DFT results

| Compound | Space group | Case | Theory | Remark | Heat of solution of lithium (references: bulk Li and bulk Ir) [eV] |
|---|---|---|---|---|---|
| cubic IrAl | #221 | substitutional Li on the Ir site | RPBE on r2SCAN geometries | not checked against measurements; may not be converged with the cell's size | 0.53 |